According to TASK, an N vacancy near the Si3N4/Al0.25Ga0.75N interface, polar faces of Al0.25Ga0.75N (2.3 Å into the amorphous Si3N4 from interface 2, the N face, (000-1), of Al0.25Ga0.75N against Si3N4, at a site bonded to 3 Si) (remark: one site in one model; a metastable level in HSE06; the defect moves or rebonds away from this site; a nearby site is lower; a lower state of another sort isn't counted; not converged with the cell's size; the same calculation in HSE06 missed its lab check) has a transition level above valence band of Al0.25Ga0.75N (+2/+1) of 1.55 eV.
According to HSE, an H interstitial defect near the Al2O3–Al0.25Ga0.75N(0001) interface (1.2 Å into the amorphous Al2O3 from interface 1, the Ga face, (0001), of Al0.25Ga0.75N against Al2O3, bonded to 1 O at charge +1, bonded to 1 Al at charge -1) (remark: one site in one model; a metastable level; the H stays a proton, with its electrons on the stack's own atoms; its depth differs with its charge; this method missed its lab check) has a transition level above valence band of Al0.25Ga0.75N (0/-1) of 2.85 eV, a transition level below conduction band of Al0.25Ga0.75N (0/-1) of 0.86 eV, a transition level above valence band of amorphous Al2O3 (0/-1) of 3.17 eV and a transition level below conduction band of amorphous Al2O3 (0/-1) of 2.27 eV.